Computed values

formula, symmetry, system, functional, remark, result
Al(N(CH3)2) adsorbed on Al-terminated Ni2Al3(10-11), -, -, rev-vdW-DF2, this method missed its lab check, "formation energy (against Al(s), CH4(g), NH3(g) and H2(g)) 0.77 eV"
"hydroxylated α-Al2O3(0001), with 15.3 bridging OH per nm²", -, "reaction O-H* + O-Zr(OH)3* → (O)2Zr(OH)2* + H2O (condensation; following O-H* + ZrCl4 → O-ZrCl3* + HCl and then O-ZrCl3* + H2O → O-ZrCl2(OH)* + HCl and then O-ZrCl2(OH)* + H2O → O-ZrCl(OH)2* + HCl and then O-ZrCl(OH)2* + H2O → O-Zr(OH)3* + HCl; the grafted Zr is bonded to one O and two OH of the surface), 1.37 nm² cell", rev-vdW-DF2//r2SCAN+rVV10, not checked against measurements, "activation barrier 0.63 eV; reverse barrier (from the adsorbed products) 0.31 eV; overall barrier (largest rise from any state to a later one, desorption included) 1.31 eV"
MoCl5 adsorbed at the bare (110) facet of In0.5Ga0.5As, -, "coverage 0.69 per nm², intact", r2SCAN+rVV10, "partly dissociated, with a bond stretched by over 18%; the alloy is an ordered stand-in", deformation energy of the surface 1.88 eV; deformation energy of the adsorbate 2.39 eV; interaction energy of the deformed adsorbate and surface -6.57 eV; nonlocal dispersion term of the adsorption energy -0.55 eV; zero-point energy change on adsorption 0.00 eV; highest harmonic wavenumber of the adsorbate 386 cm-1
W2N, I4_1/amd, "freestanding nanowire (growth direction [110], diameter 0.78 nm), 24 atoms per repeat, as W16N8", RPBE on rescaled r2SCAN geometries, "partly reconstructed from the ideal cut; functionals differ widely on its moments; its moments gain little, and may vanish with more k-points", largest atomic magnetic moment 0.15 μB; lowest atomic magnetic moment (negative if opposed to the largest) -0.02 μB; net sum of the atomic magnetic moments (per 24-atom cell) 0.26 μB
"Si2H6* → SiH3SiH2* + H*, Ir(111), 2.5 Me-amd nm⁻² precoverage", -, "1.61 nm² cell, Me-amd: N,N'-dimethylacetamidinate", RPBE//rev-vdW-DF2, not checked against measurements; it may split as it lands; a bond is so stretched that an adsorbate may be little more than its pieces, reaction energy (each species adsorbed separately) -1.54 eV
"bare Ag(111) following hydrogen adsorption, 10.4 × 10¹⁴ cm⁻² H added", -, "reaction 1/2 H2(g) → H(surface), 0.86 nm² cell", r2SCAN+rVV10, this method missed its lab check, mean reaction energy (from zero up to this coverage) 0.10 eV; mean reaction energy (from 7.0 per nm² up to this coverage) 0.14 eV
Si on Ga's site with added H near the interface of Al2O3 on GaN(0001), -, "0.9 Å into the GaN from interface 1, the Ga face, (0001), of GaN against Al2O3", DFT (r2SCAN), one site in one model; a metastable level in HSE06; the passivant doesn't stay bonded at the defect; the same calculation in HSE06 missed its lab check, transition level above valence band of GaN (+1/0) 0.64 eV
water-induced Si–O bond scission in aqueous SiH2(GeH3)-OH (a molecular model of SiGe), -, "3 further explicit waters, in pure water, associative path", PBE0-D3(BJ)/SMD//B3LYP-D4, this method missed its lab check; the change with temperature is unreliable, "log10 of the Eyring rate per bond in s⁻¹ (80 °C, in pure water) -1.4; log10 of the Eyring rate per bond in s⁻¹ (160 °C, in pure water) -0.3"
"ZrO2:In (Pca2₁, 6.25% cation-site substitution, 1.56% of O sites vacant for charge balance)", -, "clamped to the polar phase's (111) plane at 0% biaxial strain, in its own lowest orientation, one quasi-random Zr30In2O63 cell", r2SCAN+rVV10, -, mean Bader charge of In 2.00 e; mean Bader charge of Zr 2.69 e; mean Bader charge of O -1.34 e
4H-SiC, -, "Rh replacing Si, 4H polytype, charge +1, on the Si site with 4 C at 1.89 to 1.90 Å, atom: Rh with 4 C at 1.97 to 2.00 Å, part of the defect", r2SCAN ΔSCF, "such values missed their lab check, which had only other elements", core-level Rh 3d binding-energy shift (relative to interstitial Rh at charge -1) 2.84 eV; initial-state part of the Rh 3d shift (relative to interstitial Rh at charge -1) 2.90 eV; final-state (screening) part of the Rh 3d shift (relative to interstitial Rh at charge -1) -0.06 eV
diffusion of Bi in the plane of the coincidence interface of Cu(111) with Si-terminated 3C-SiC(111), -, "matched at 13:9 surface cells, rotated by 13.9°, SiC strained by -1.4% and -1.4%", RPBE, the same calculation in r2SCAN missed its lab check; an idealized interface, migration barrier of the pair of substitutional Bi and a vacancy on Cu sites (along [-101]) 0.98 eV; migration barrier of the pair of substitutional Bi and a vacancy on Cu sites (along [1-21]) 0.98 eV
pristine (001) facet of C54-type TiSi2, -, "surface Ti atom (bonded to 7 Si, and to Br of the adsorbate; level with the adsorbate-free surface's top heavy atom) beside adsorbed atomic Br, coverage 0.64 per nm²", PBEsol ΔSCF on r2SCAN+rVV10 geometries, "its lab check passed, but had no case like this; the thin slab distorts; the surface is metastable, as it has a lower form; includes a rearrangement of the slab; its calibration, in a metal, may not carry over; a bond of the surface opens", "core-level Ti 2p3/2 binding energy (from the Fermi level, calibrated to one measured line) 453.96 eV"
cubic GaAs, -, "Ta in an interstitial position, in its lowest form at each charge", hybrid DFT (HSE06), -, "change in formation energy at a hydrostatic volume change of -1.5% (charge +1, Fermi level at the valence band top) 95 meV; change in formation energy at a hydrostatic volume change of +1.5% (charge +1, Fermi level at the valence band top) -90 meV; change in formation energy at -2% biaxial strain in the (001) plane in the most favourable orientation (charge +1, Fermi level at the valence band top) 188 meV; change in formation energy at +2% biaxial strain in the (001) plane in the most favourable orientation (charge +1, Fermi level at the valence band top) -27 meV; change in formation energy at -1% strain under uniaxial stress along [110] in the most favourable orientation (charge +1, Fermi level at the valence band top) 78 meV; change in formation energy at +1% strain under uniaxial stress along [110] in the most favourable orientation (charge +1, Fermi level at the valence band top) -14 meV"
HfO2 on Si(001) with an interfacial SiO2 layer, -, Si atom (bonded to 4 O at 1.61 to 1.62 Å; 2.6 Å from the defect's centre; 2.7 Å into the amorphous SiO2 from the Si/SiO2 interface at the channel's lower face) at an O vacancy (charge 0; 2.5 Å into the amorphous SiO2 from the Si/SiO2 interface at the channel's lower face) in a stack, HSE06 ΔSCF, atoms' shifts narrowly missed their lab check; one small model of the interface; atoms move off their sites; the frozen core made Si's shifts 12% too large in test molecules; includes this model's interface dipole, core-level Si 2p binding-energy shift (relative to the mean line inside the Si without the defect) 3.96 eV
tetragonal (P42/nmc) ZrO2 co-doped with 6.25 at.% Ge and 6.25 at.% Sn (cation basis), -, "stress-free, one quasi-random Zr28Ge2Sn2O64 cell", DFT (LDA), not checked against measurements, shortest edge of the pseudocubic cell 5.019 Å; middle edge of the pseudocubic cell 5.033 Å; longest edge of the pseudocubic cell 5.125 Å
the reaction SiHCl3* → SiHCl2* + Cl* on Si-terminated tetragonal MoSi2(112) precovered with 8.1 Cl per nm², -, 1.24 nm² cell, rev-vdW-DF2, "the layer has a lower arrangement that the search missed; the surface itself rearranges; the layer rearranges into a higher form than its reference, and a lower one may exist; may include a further rebuilding of the surface", Si-Cl distance in the transition state (breaking bond) 2.42 Å; magnitude of the transition state's imaginary frequency (rigid slab) 149 cm-1; net Bader charge on the adsorbate in the transition state -0.28 e; zero-point correction to the forward barrier -0.03 eV
an In vacancy near the interface of Al2O3 on cation-terminated In0.5Ga0.5As(001), -, "6.4 Å into the In0.5Ga0.5As from interface 2, the lower cation-terminated (001) face of In0.5Ga0.5As against Al2O3, at a site bonded to 4 As", TASK, one site in one model; the defect moves or rebonds away from this site; the same calculation in HSE06 missed its lab check, transition level above valence band of In0.5Ga0.5As (+1/-2) 0.25 eV
"selenium-doped c-BN (F-43m) (Se on 3.12% of N sites, 2.7×10²¹ Se atoms per cm³)", -, "periodic array of neutral dopants, at the undoped r2SCAN lattice, no spin-orbit coupling", DFT (r2SCAN), not checked against measurements, shift of the valence band edge on doping (aligned at the host's cores) 0.153 eV; spectral weight kept by the valence band edge 89 %; share of the valence band edge on Se 9.0 %; shift of the conduction band edge on doping (aligned at the host's cores) -0.223 eV; spectral weight kept by the conduction band edge 98 %; share of the conduction band edge on Se 5.9 %
H-passivated Si(100)-2×1 surface made up of H–Si–Si–H dimers, -, "band of the bend of CH bonded to two C (the 7th highest in wavenumber of 7 such; one mode per cell) at the reacting site after the step Si-H* + CoCp2 → Si-C5H5* + CoH(C5H5), 1.2 nm² cell", DFT-PBEsol, the product may have lower forms, harmonic wavenumber 692 cm-1
bare Ti(0001), -, "ordered monolayer of the amine C6H7N (R-NH2 → RNH2*, R = phenyl), 3.37 molecules per nm², 1 per cell", rev-vdW-DF2, "this kind of calculation missed its lab check; r2SCAN+rVV10's magnetism here may be an artefact; a ring has leant over, and binds through its carbons; without spin, though the layer may be magnetic", "monolayer thickness (from the uncoated surface's top atom to the molecules', not counting H) 3.2 Å"
rutile GeO2, P42/mnm, Gd on Ge's site, DD-RSH-CAM, a further charge may be stable; this method missed its lab check, highest stable charge 1 e; lowest stable charge -1 e
non-crystalline In–Ga–Zn oxide with [In]:[Ga]:[Zn] = 2:3:1, -, "O atom (neighbours Ga at 1.83 Å (which has 4 O), Ga at 1.87 Å (5 O), In at 2.06 Å (6 O)), defect-free, quenched sample 3, 1 eV broadening, energy scale calibrated to ZnO's measured peak", LAK with a full core hole on r2SCAN geometries, not checked against measurements; a learned potential made the glass, peak cross-section of the O K-edge absorption (1st of 4 peaks) 1.00 Mb; peak cross-section of the O K-edge absorption (2nd of 4 peaks) 0.88 Mb; peak cross-section of the O K-edge absorption (3rd of 4 peaks) 0.69 Mb; peak cross-section of the O K-edge absorption (4th of 4 peaks) 0.38 Mb
wurtzite AlN, P6_3mc, "Ti replacing Al neighboring Si replacing Al, charge -1, spin 3/2, about C1 symmetry, nucleus: Al with 4 N at 1.80 to 1.90 Å, 3.19 Å from the atom with the most spin", r2SCAN on HSE06 geometries, -, quadrupole coupling eQVzz/h of ²⁷Al -5.55 MHz; net spin on the atom (in its Voronoi cell) 0.018 electrons
hydroxylated β-Ga2O3(010) with 5.8 terminal and 5.8 bridging OH/nm², -, "reaction O-InMe(dmp)* + H2O → O-In(OH)(dmp)* + CH4 (co-reactant's ligand exchange; following O-H* + InMe2(dmp) → O-InMe(dmp)* + CH4; the grafted In is bonded to two OH of the surface; dmp = 3-dimethylaminopropyl), 1.37 nm² cell", r2SCAN+rVV10, -, "In-O distance at the transition state (a bond that the reaction forms) 2.41 Å; H-O distance at the transition state (a bond that the reaction forms) 4.75 Å; H-C distance at the transition state (a bond that the reaction forms) 1.44 Å; O-H distance at the transition state (a bond that the reaction breaks, shorter of two) 0.96 Å; O-H distance at the transition state (a bond that the reaction breaks, longer of two) 1.22 Å; In-C distance at the transition state (a bond that the reaction breaks) 2.51 Å"
A-type La2O3, -, "Zn replacing La, charge +2, spin 3/2, about C3v symmetry, nucleus: O with 4 La at 2.29 to 2.47 Å, 4.93 Å from the atom with the most spin, mean of 3 alike", PBEsol on HSE06 geometries, "a lower, rearranged state exists; the ground state is unsure", isotropic ¹⁷O hyperfine coupling a -0.46 MHz; axial ¹⁷O hyperfine coupling b (A∥ = a + 2b) -1.45 MHz; quadrupole coupling eQVzz/h of ¹⁷O -0.52 MHz; net spin on the atom (in its Voronoi cell) 0.032 electrons
amorphous In-Zn mixed oxide with a molar In-to-Zn ratio of 1:2, -, "Zn atom (bonded to 4 O; 3.86 Å from the defect) at an O vacancy (charge +2; the missing O was bonded to 1 In and 3 Zn; nearest metals Zn at 2.5 Å, In at 2.8 Å, Zn at 2.9 Å, Zn at 3.0 Å and Zn at 3.1 Å)", HSE06 on r2SCAN geometries, such values missed their lab check; a learned potential made the glass, quadrupole coupling C_Q of ⁶⁷Zn 21.5 MHz
aqueous cleavage of the Si-C bond of SiF3-CH2SiH3 (a cluster model of SiC or SiCO) by F⁻ with NH4⁺, -, "3 further explicit waters, etchant at 1 mol/L, its parts already together, associative path", PBE0-D3(BJ)/SMD//B3LYP-D4, this method missed its lab check; the change with temperature is unreliable, "log10 of the Eyring rate per bond in s⁻¹ (80 °C, 1 mol/L of preassociated etchant) -5.9"
amorphous Ga-Zn oxide (Ga:Zn = 1:1), -, "Zn atom (bonded to 4 O; 3.01 Å from the defect) at an O vacancy holding two H (charge 0; as two H on metals; the missing O was bonded to 2 Ga and 1 Zn; nearest metals Ga at 1.7 Å, Ga at 2.0 Å, Zn at 2.4 Å, Zn at 3.0 Å and Zn at 3.3 Å)", DFT (r2SCAN), not checked against measurements; a learned potential made the glass; with the core hole its sign may differ, initial-state Zn 1s binding-energy shift (relative to its element's mean in the defect-free film) -0.06 eV; initial-state Zn 1s binding-energy shift (relative to the same atom without the defect) 0.14 eV
Ta, Im-3m, B bound to a monovacancy, DFT (r2SCAN), not checked against measurements, log10 of the vacancies per host atom needed to trap half of the B (100 °C) -17.7; log10 of the vacancies per host atom needed to trap half of the B (400 °C) -10.5; log10 of the vacancies per host atom needed to trap half of the B (800 °C) -7.2
wurtzite GaN, P63mc, "Be on Ga's site next to a vacancy of N, charge +1, spin 1/2, about C3v symmetry", hybrid DFT (HSE06), this charge is never the stable one, net spin on all the Be atoms 0.03 electrons; net spin on all the Ga atoms 0.64 electrons; net spin on all the N atoms 0.33 electrons
ZnGaInO4, P2/m, "native O interstitial neighboring antisite Ga on the Zn sublattice, with its cations ordered, net spin 0 μB at charge +1 and 1 μB at charge 0, in a metastable form at charge +1", hybrid DFT (HSE06), one charge is never the lowest (negative U); the pair isn't bound at some charges, mass-weighted displacement ΔQ between the charge states (+1/0) 6.03 amu^½ Å; largest displacement of an atom between the charge states (+1/0) 0.88 Å
"GaSb:Sn (F-43m, [Sn] = 1.1×10²¹ cm⁻³, 6.25% of the Ga sublattice)", -, "periodic array of neutral dopants, at the undoped r2SCAN+rVV10 lattice, no spin-orbit coupling", LAK on r2SCAN geometries, the same calculation in HSE06 missed its lab check, calculated change in the band gap (undoped host with as many electrons in jellium) -0.008 eV